Computed values

Cs₂SrZnBi₂ in No. 115; r²SCAN (remark: without LO-TO splitting); highest Γ-point phonon frequency: 146 cm⁻¹
Pt5In in P-62m; HSE (remark: without LO-TO splitting); highest Γ-point phonon frequency: 174 cm⁻¹